| Formula | Symmetry | Case | Functional | Remark | Result |
|---|---|---|---|---|---|
| Rh in place of one Ti atom 0.6 Å below the Si/Ti-terminated C54-TiSi2(131) surface | - | axes a < b < c | rev-vdW-DF2 | - | Rh z-coordinate relative to the top atoms of the clean slab (positive towards vacuum) -0.84 Å; deviation of the rhodium atom from the regular lattice position 0.23 Å; minimum Rh–Si interatomic distance 2.45 Å; net charge on rhodium (Bader partitioning) -0.88 e; largest atomic displacement in the host lattice 0.14 Å |
| a single Sb adatom on Pd(111) | - | - | RPBE | the same calculation in r2SCAN+rVV10 missed its lab check on barriers; the slab's magnetism may be an artefact | Ea for hopping along the fast-diffusion direction 0.120 eV |
| elementary step CHCHCCHCHC* + * → CHCHCCH* + CHC* on Rh(100) | - | - | rev-vdW-DF2 | - | C–C separation in the transition state of the bond undergoing scission 1.95 Å; magnitude of the imaginary vibrational wavenumber at the saddle point, slab kept rigid 318 cm⁻¹; net atomic Bader charges summed over the adsorbate in the transition state -0.94 e; ZPE correction to Ea,fwd -0.09 eV |
| near-interfacial O_i defect in an a-HfO2/a-Al2O3 stack | - | on the a-Al2O3 side, 1.5 Å from interface 1, bonds: 2 O at charge +2, 2 Al and 1 Hf at charge -2 | hybrid DFT (HSE06) | one site in one model | net spin magnetic moment in charge state +1 1 Bohr magnetons; d_min of the O atom (bond to O, q = +1) 1.306 Å; intrinsic atomic orbital charge, O atom, q = +1 -0.10 e; largest atomic Hirshfeld spin population, on O, charge state +1 0.60 Bohr magnetons |
| titanium nitride Ti2N | P42/mnm, #136 | Rh diffusing interstitially | DFT (r2SCAN) | - | m_Rh at the TS 0 Bohr magnetons; saddle-point relaxation volume 14.1 Å^3; nearest rhodium-titanium distance at the transition state 2.15 Å; nearest rhodium-nitrogen distance at the transition state 2.56 Å |
| product complex of the gas-phase abstraction Ti(CH3CH(CH3)O)4 + OH → Ti(CH3CH(CH2)O)(CH3CH(CH3)O)3 + H2O | - | spin multiplicity 2 | PBE0-D3(BJ)//ωB97X-D3(BJ) | not checked against measurements | H(298 K) − ΣH(free reactants, 298 K) -90.8 kJ mol⁻¹ |
| 2×1-reconstructed Si(100) slab with both atoms of every dimer singly F-terminated | - | N atom (in C6H18N3Sn; bonded to 2 C and Sn; one of 3 alike) of reacted Sn(NMe2)4 (split into C6H18FN3Sn (with F from the slab, with no bond to the surface) and C2H6N (on Si)), adsorbed at a surface density of 0.85 × 10¹⁴ per cm² | r²SCAN+rVV10 | other products may be lower | N–C bond length 1.45 Å; N–Sn bond length 2.02 Å; height z (z = 0 at the top heavy atom of the adsorbate-free surface) 2.6 Å |
| amorphous gallium zinc oxide with an atomic Ga:Zn ratio of 2:1 | - | Ga atom (bonded to 4 O; 2.12 Å from the defect) at an O vacancy (charge +2; the missing O was bonded to 2 Ga and 1 Zn; nearest metals Ga at 1.9 Å, Ga at 2.1 Å, Zn at 2.5 Å, Ga at 3.4 Å and Ga at 3.5 Å) | DFT (r2SCAN) | not checked against measurements; a learned potential made the glass; without the cell's charged background, about 0.2 eV higher per unit of positive charge; with the core hole its sign may differ | Ga 1s BE shift (initial state only) vs. mean Ga BE of the defect-free film 1.01 eV; Ga 1s BE shift (initial state only, same atom, defective minus pristine) 0.88 eV |
| amorphous InGaZnO_x (In/Ga/Zn molar ratio 3/2/1) | - | O atom (bonded to 2 In and 1 Ga; 2.62 Å from the defect) at interstitial H (charge -1; as H on metal; nearest metals Zn at 1.6 Å, In at 1.9 Å, In at 2.8 Å, Ga at 3.1 Å and In at 3.4 Å) | LAK on r²SCAN geometries | such values missed their lab check; a learned potential made the glass; usually not the lowest form at this charge; includes a lasting rearrangement of the glass | C_Q(¹⁷O) 4.96 MHz |
| aqueous-phase conversion of [Sc(C4H4O6)(H2O)4]⁺ to [Sc(C4H3O6)(H2O)4] with release of H⁺ | - | ligand, in any protonation state: L-tartrate | PBE0-D3(BJ)/SMD//B3LYP-D4 with 12 explicit outer waters | the same calculation in ωB97M-V/SMD missed its lab check; the method's mean absolute error on like measurements is 2.2 log units | negative base-10 logarithm of the acid dissociation constant at 25 °C 2.2 |
| an O vacancy with added N near the interface of amorphous HfO2 on amorphous InGa3Zn2O8 | - | 0.2 Å into the amorphous HfO2 from interface 1 | DFT (r2SCAN) | one site in one model; the glass itself may hold the carrier; includes a wider rearrangement of the stack; the same calculation in HSE06 missed its lab check | (+5/+4) charge transition level above the VBM of amorphous InGa3Zn2O8 1.08 eV; (+4/+3) charge transition level above the VBM of amorphous InGa3Zn2O8 1.25 eV |
| h-BN | P63/mmc | interstitial Al | DD-RSH-CAM | this charge state isn't settled | closest aluminum–nitrogen distance, charge state -3 1.84 Å |
| pristine (10-10) face of GaN | - | ordered monolayer of the phosphonic acid C12H27O3P (R-PO(OH)2 → RPO3H* + H*, R = dodecyl, H* on a surface anion), 3.04 molecules/nm², 1 per cell | rev-vdW-DF2 | this kind of calculation missed its lab check; such changes were mostly too negative; protons moved, so the layer isn't quite the equation's product | coating-induced vacuum level shift without band bending 0.47 eV |
| hexagonal La2O3 | P-3m1 | Al on La's site next to Hf on La's site, charge -1, C1 symmetry, local vibrational mode: the 2nd highest of 4 found about its light atoms | DFT (r2SCAN) | its lab check passed, but had no case like this | vibrational frequency in the harmonic approximation 688 cm⁻¹ |
| OH-terminated α-cristobalite SiO2(101), 4.9 single SiOH/nm² | - | reaction O-Fe(C5H5)* + H2O + H2O → O-Fe(OH)* + CpH + H2O (co-reactant's ligand exchange; following O-H* + FeCp2 → O-Fe(C5H5)* + CpH; the grafted Fe is bonded to one O and one OH of the surface), slab model with a 1.63 nm² lateral cell | r²SCAN+rVV10 | this method missed its lab check on barriers | activation barrier relative to the adsorbed state 1.20 eV; apparent activation energy (TS relative to the separated reactants) -0.36 eV; backward barrier from the adsorbed products 1.37 eV; maximum uphill energy along the full pathway through desorption, from any state to any later one 2.01 eV |
| cubic GaP | - | vanadium diffusing interstitially, path: the lowest for long-range travel, charge 0 | DFT (r2SCAN) | not checked against measurements | Em(ΔV/V0 = -1.5%, hydrostatic strain) 0.966 eV; Em(ΔV/V0 = +1.5%, hydrostatic strain) 0.819 eV; diffusion barrier with -2% equibiaxial strain applied in the (001) plane (most favourable orientation) 1.003 eV; diffusion barrier with +2% equibiaxial strain applied in the (001) plane (most favourable orientation) 0.779 eV; migration energy at -1% strain under uniaxial stress along [110], most favorable orientation 0.902 eV; migration energy at +1% strain under uniaxial stress along [110], most favorable orientation 0.851 eV |
| clean Cu(100) | - | surface Cu atom (bonded to 8 Cu, and to Cl of the adsorbate; 0.1 Å above the adsorbate-free surface's top heavy atom; one of 2 alike) beside intact adsorbed BCl3, adsorbed at a surface density of 0.99 × 10¹⁴ per cm² | r²SCAN+rVV10 | - | d_min(Cu–Cu) 2.46 Å; longest Cu–Cu bond length 2.60 Å; Cu–Cl bond length to the adsorbate 2.49 Å |
| C on Si's site near the interface of nitrided SiO2 on the polar faces of 4H-SiC | - | 1.1 Å into the 4H-SiC from interface 2, the C face, (000-1), of 4H-SiC against nitrided SiO2, at a site bonded to 2 C + 2 N | hybrid DFT (HSE06) | one site in one model; shallow levels aren't counted; includes a wider rearrangement of the stack; its rebonding leaves an atom further out short of a bond | stable charge state q at EF = EV (4H-SiC) 2 e; q at EF = E_CBM (4H-SiC) -2 e |
| the gas-phase ligand exchange Zr(N(CH3)2)4 + Zn(C2H5)2 → Zr(N(CH3)2)3(C2H5) + Zn(N(CH3)2)(C2H5) | - | - | r²SCAN-D4//ωB97X-D3(BJ) | not checked against measurements | ΔHr(T = 298 K) 69.5 kJ mol⁻¹ |
| diffusion of the pair of substitutional Al and a vacancy on Si sites along the Σ3 (111)[1-10] symmetric tilt grain boundary in fluorite NiSi2 | - | - | DFT (PBEsol) | not checked against measurements | energy of the defect at the boundary minus that of the same defect in bulk NiSi2 1.19 eV |
| tetragonal (P4mm) KNbO3(001) sandwiched between short-circuited Pt(001) electrodes | - | 16-cation-layer film, bottom/top termination NbO2/KO, fcc-Pt strained to the film lattice, abrupt monodomain model, upward polarization obtained by spontaneous switching of the downward state | TASK on r²SCAN+rVV10 geometries | not checked against measurements; a band edge is near the Fermi level in r2SCAN+rVV10, so carriers may spill into the film | normal component of the electric field within the film (negative if directed against the polarisation) 0.3 MV/cm |
| bare Si0.5Ge0.5(100) in the p(2×2) buckled-dimer reconstruction | - | etch step CHF3(g) → CHF2 (on 1 Ge) + F (on 1 Si) (CHF3 breaking its C-F bond), simulation box with 1.22 nm² in-plane area | transition-state theory on rev-vdW-DF2//r²SCAN+rVV10 | not checked against measurements; one random arrangement of the alloy | log10 of the rate of passage through the TS in s⁻¹ per free site from the gas-phase reactant at 1 Torr and 25 °C -5.6; log10 of the rate of passage through the TS in s⁻¹ per free site from the gas-phase reactant at 1 Torr and 250 °C -2.4; log10 of the rate of passage through the TS in s⁻¹ per free site from the gas-phase reactant at 1 Torr and 600 °C -0.5; log10 of the rate constant in s⁻¹ for passage from the adsorbed state through the TS at 25 °C 1.6; log10 of the rate constant in s⁻¹ for passage from the adsorbed state through the TS at 250 °C 5.9 |
| tungsten carbide WC | P-6m2, #187 | WC structure, strained along the (0001) normal, in-plane lattice vectors fixed | DFT (r2SCAN) | past the first instability in r2SCAN | true tensile stress σ at ε = 15% 93.6 GPa; true tensile stress σ at ε = 18% 102.2 GPa; true tensile stress σ at ε = 21% 108.0 GPa; true tensile stress σ at ε = 24% 111.2 GPa; true tensile stress σ at ε = 27% 112.0 GPa; true tensile stress σ at ε = 30% 111.3 GPa |
| a single Ta adatom on bare Ge(100), with buckled dimers (p(2×2)) | - | - | DFT (PBEsol) | the same calculation in r2SCAN+rVV10 missed its lab check on barriers; it lies within the top layers, so is no ordinary adatom; assumes that the spin changes freely along the path | Ea for hopping along the fast-diffusion direction 2.619 eV |